{"formula": "bismuth platinum aluminum oxide BiPtAlO6", "sg": "P-31c, No. 163", "xc": "DFT (r2SCAN)", "R(450 nm) [%]": 17, "R(550 nm) [%]": 17, "R(633 nm) [%]": 18, "R(650 nm) [%]": 19}
{"formula": "palladium gold selenide PdAuSe2", "sg": "R-3m, No. 166", "xc": "DFT (r2SCAN)", "R(450 nm) [%]": 45, "R(550 nm) [%]": 46, "R(633 nm) [%]": 46, "R(650 nm) [%]": 46}